{"compound": "YAu₄", "space_group": "I4/mmm", "method": "r2SCAN", "lowest optical phonon at the zone centre (negative if imaginary) [cm⁻¹]": -27.27}
{"compound": "MgCuPdAu", "space_group": "Pmmm", "method": "PET-OMAD-S (machine-learned potential)", "shear modulus (Hill average) [GPa]": 54.19, "Young's modulus (Hill average) [GPa]": 142.8, "Poisson's ratio (Hill average)": 0.317, "longitudinal speed of sound in a polycrystal [km/s]": 4.276, "transverse speed of sound in a polycrystal [km/s]": 2.212, "elastic Debye temperature [K]": 301.2}
{"compound": "RbMgSb", "space_group": "P4/nmm", "system": "external pressure of 1 GPa", "method": "PBEsol", "remark": "doubtful", "static permittivity": 12}
{"compound": "SrCl₂", "space_group": "Pnma", "method": "PET-OMAD-S+D3(BJ) (machine-learned potential)", "highest zone-centre vibration of the computed cell [cm⁻¹]": 222.2}
{"compound": "Hf₆PtAl₂", "space_group": "P-62m", "system": "(11-20) in-plane biaxial strain of -3%", "method": "optB86b-vdW", "density of states within about 0.2 eV of the Fermi level [states/eV per atom]": 0.839}
{"compound": "BeCd₃Se₂Te₂", "space_group": "Cmm2", "method": "TASK", "mean electron mass [m_e]": 0.18}
{"compound": "B₄PAs₂Sb", "space_group": "Pmm2", "method": "PBEsol+D3(BJ)", "calculated smallest direct gap [eV]": 0.566}
{"compound": "MgCu2SnS4", "space_group": "I-42m", "method": "HSE06", "calculated band gap [eV]": 1.6, "measured": "band gap = 1.6 eV"}
{"compound": "Ag₅AuZn₄", "space_group": "C2", "method": "optB88-vdW", "density of states within about 0.4 eV of the Fermi level [states/eV per atom]": 0.251}
{"compound": "ZrV2B6", "space_group": "P6/mmm", "method": "PBEsol", "remark": "without LO-TO splitting", "top optical phonon [cm-1]": 992}
{"compound": "NaBaHgBi", "space_group": "F-43m", "method": "PBEsol", "lowest optical phonon at the zone centre (negative if imaginary) [cm⁻¹]": 45.01, "birefringence (extraordinary less ordinary index)": 0.000}
{"compound": "MoAs", "space_group": "P4/nmm", "system": "on the lattice of MoSi", "method": "r2SCAN", "density of states within about 0.2 eV of the Fermi level [states/eV per atom]": 0.415, "mean Fermi velocity [10⁵ m/s]": 6.467, "Drude plasma energy (mean over directions) [eV]": 6.358, "Drude plasma energy (in the basal plane) [eV]": 6.752, "Drude plasma energy (along c) [eV]": 5.487, "resistivity times mean free path, ρλ (mean over directions) [10⁻¹⁶ Ω m²]": 8.994}